Computed values

compound  case  method  remark  Al 2p core-level shift with respect to the mean binding energy in the interior of a-Al2O3 without the defect [eV]  Al 2p core-level shift in the initial-state approximation, relative to the average for atoms inside the amorphous Al2O3 in the absence of the defect [eV]  core-hole screening part of the aluminum 2p XPS peak shift from the mean position inside the defect-free amorphous Al2O3 layer [eV]
bilayer of a-Al2O3 on top of a-InGaZn4O7  Al atom (bonded to 5 O at 1.75 to 2.01 Å; 3.0 Å from the defect's centre; 3.1 Å into the amorphous Al2O3 from the interface) at an O vacancy with added S (charge +6; 0.9 Å into the amorphous Al2O3 from the interface) in a stack  PBEsol ΔSCF on HSE06 geometries  atoms' shifts narrowly missed their lab check; one small model of the interface; includes a wider rearrangement of the stack; an unsure alignment; atoms move off their sites; the passivant doesn't stay bonded at the defect; the frozen core made Al's shifts 12% off in test molecules  1.48  1.65  -0.17